compound & space group & case & theory & mean isomer shift against InSb [mm/s] \\
\hline
Ca$_2$YFe$_4$SbO$_{12}$ & No. 2 & 121Sb nuclear gamma resonance (NGR) spectrum & r2SCAN & 8.09 \\
Hf$_2$InSb$_3$ & No. 115 & 121Sb nuclear gamma resonance (NGR) spectrum & r2SCAN & 0.65 \\
Rh$_4$Sb$_3$As & No. 6 & 121Sb nuclear gamma resonance (NGR) spectrum & r2SCAN & 0.97 \\
Ca$_2$MnSb$_2$ & No. 36 & 121Sb nuclear gamma resonance (NGR) spectrum & r²SCAN+rVV10 & 1.54 \\
Ba$_3$Ga$_2$Sb$_4$ & No. 12 & 121Sb nuclear gamma resonance (NGR) spectrum & r²SCAN+rVV10 & 0.11 \\
La$_9$Sb$_5$O$_5$ & No. 85 & 121Sb nuclear gamma resonance (NGR) spectrum & r²SCAN+rVV10 & 1.32 \\
Na6Ni3MnSb2O12 & P2 & 121Sb Mössbauer spectrum & r2SCAN & 7.19 \\
La$_2$RhIr$_3$Sb$_4$ & No. 115 & 121Sb nuclear gamma resonance (NGR) spectrum & r2SCAN & 2.26 \\
Ca$_7$Sb$_3$N$_2$ & No. 139 & 121Sb nuclear gamma resonance (NGR) spectrum & r²SCAN+rVV10 & 1.45 \\
ZnSb$_2$O(PO$_4$)$_2$ & No. 19 & 121Sb nuclear gamma resonance (NGR) spectrum & r2SCAN & -4.97 \\
Ti$_2$FeNiSb$_2$ & No. 160 & 121Sb nuclear gamma resonance (NGR) spectrum & r2SCAN & 2.91 \\
La$_6$Sb$_3$AsS$_2$ & No. 12 & 121Sb nuclear gamma resonance (NGR) spectrum & r²SCAN+rVV10 & 1.11 \\